{"formula": "Sr2ThS4", "sg": "Cmmm", "xc": "r2SCAN", "volume [Å^3/atom]": 31}
{"formula": "Ag₂ZnGeS₂Se₂", "sg": "#42", "xc": "r2SCAN", "volume [Å^3/atom]": 23}
{"formula": "MgAu₂Al", "sg": "#225", "xc": "HSE06", "electronic density of states near the Fermi level (within about 0.2 eV) [states/eV per atom]": 0.211, "Fermi-surface average of vF [10⁵ m/s]": 16.13}
{"formula": "L12 FePd₃", "observed": "saturation moment per atom 1 μB (Cu3Au type, approximate value)", "xc": "HSE12", "magnetic moment [μB per atom]": 1.2}
{"formula": "BaO₄I₂", "sg": "#68", "xc": "r2SCAN+D3(BJ)-ATM", "ΔEf [eV/atom]": -1.2}
{"formula": "MgSc2O4", "sg": "Cmce", "xc": "HLE17", "computed band gap Eg [eV]": 3.8}
{"formula": "Y₃MoO₆", "sg": "#148", "xc": "GAM", "remark": "doubtful", "conduction-band effective mass [m_0]": 1.77}
{"formula": "Sc₂NS", "sg": "#194", "xc": "PET-OMat-S (machine-learned potential)", "ΔEf [eV/atom]": -1.9}
{"formula": "Al₃PSb₂", "sg": "#156", "case": "at 3 gigapascals", "xc": "PBEsol on HSE06 bands with spin–orbit coupling", "300 K electron mobility averaged over x, y and z [cm2/V·s]": 704.3, "electron mobility in the ab plane at 300 K [cm2/V·s]": 820.5, "mobility of electrons parallel to the c axis at T = 300 K [cm2/V·s]": 472.1, "hole mobility μh at 300 K (averaged over directions) [cm2/V·s]": 803.9, "mobility of holes parallel to the basal plane at T = 300 K [cm2/V·s]": 1112, "c-axis μp at 300 K [cm2/V·s]": 188.4}
{"formula": "Ba₂Cd₂P₂O", "sg": "#139", "xc": "PBEsol", "ΔEf [eV/atom]": -0.9}
{"formula": "BaMgPdCd", "sg": "R3m", "xc": "PBEsol", "frequency of the lowest Γ-point optical mode (negative values denote imaginary frequencies) [cm⁻¹]": 62.38}
{"formula": "Sr₃CaN₂Br₂", "sg": "#166", "xc": "SevenNet-0 (machine-learned potential)", "bulk modulus [GPa]": 47}
{"formula": "NaRbTeSe", "sg": "P3m1", "xc": "r2SCAN+D3(BJ)", "remark": "doubtful: it includes the strain energy of another functional's geometry", "ΔEf [eV/atom]": -0.9}
{"formula": "SrSnO3", "sg": "Cmcm", "xc": "r2SCAN+D3(BJ)-ATM", "frequency of the lowest Γ-point optical mode (negative values denote imaginary frequencies) [cm⁻¹]": 93.95, "average high-frequency dielectric constant": 3.932, "n∞ (orientational average)": 1.983}
{"formula": "La₂InGaO₆", "sg": "#148", "xc": "r2SCAN+D3(BJ)", "average high-frequency dielectric constant": 4.581, "n∞ (orientational average)": 2.140, "signed birefringence (nε − nω)": -0.090}
{"formula": "MgCuAgSiSe4", "sg": "I-4", "xc": "LDA", "direction-averaged hole mass mh (harmonic mean) [m_0]": 0.244, "excess enthalpy over a mechanical mixture of I-42m MgCu₂SiSe₄ and I-42m MgAg₂SiSe₄ [meV/atom]": -0.748}
{"formula": "ZrIrCu", "sg": "#63", "xc": "PBEsol", "bulk modulus [GPa]": 193}
{"formula": "GaAl2BN4", "sg": "Pm", "xc": "PET-OMAD-S (machine-learned potential)", "bulk modulus [GPa]": 217}
{"formula": "Ba₂LaSbO₆", "sg": "#225", "xc": "r2SCAN", "frequency of the lowest Γ-point optical mode (negative values denote imaginary frequencies) [cm⁻¹]": -110.2}
{"formula": "InAlGa2TeSe3", "sg": "Cm", "case": "+0.8% biaxial strain in the (100) plane", "xc": "PET-MAD-S 1.6+D3(BJ) (machine-learned potential)", "energy relative to the unstrained structure [meV/atom]": 0.983, "mean in-plane normal stress in the tension-positive convention [GPa]": 0.723}
{"formula": "Ca₆ZrSe₂S₆", "sg": "#225", "xc": "PBEsol", "frequency of the lowest Γ-point optical mode (negative values denote imaginary frequencies) [cm⁻¹]": 94.26, "average high-frequency dielectric constant": 5.505, "n∞ (orientational average)": 2.346, "signed birefringence (nε − nω)": 0.000}
{"formula": "ScAlN₂", "sg": "#115", "case": "-1% isotropic strain within the (001) plane", "xc": "r2SCAN", "energy relative to the unstrained structure [meV/atom]": 1.662, "mean in-plane normal stress in the tension-positive convention [GPa]": -2.059}
{"formula": "BeZn₂Te₃", "sg": "#156", "case": "at 1 gigapascals", "xc": "PBEsol", "remark": "without LO-TO splitting", "highest optical phonon frequency at Γ [cm⁻¹]": 477}
{"formula": "BiMoN₃", "sg": "#63", "xc": "PBEsol", "volume [Å^3/atom]": 14}